crystal  space group  system  functional  harmonic mean of the directional hole effective masses [mₑ]
K2SeF2Cl4  I4/mmm  -  WC  1.860
B2 MgO  -  P = 12 GPa  WC  1.094
RbCl₂  #139  -  r²SCAN  1.239
CaGe₂S₃  #139  -  GGA-PBEsol  0.083